Formula; System; Theory; Shortest nitrogen-tungsten distance [angstrom]; q_Bader(N solute) [e]; Grain boundary expansion relative to the clean boundary, measured along the boundary normal [angstrom]
N impurity in a Σ13 [001](510) symmetric tilt boundary of BCC W; interstitial, 1.3 solute atoms per nm²; r²SCAN; 1.93; -1.53; 0.04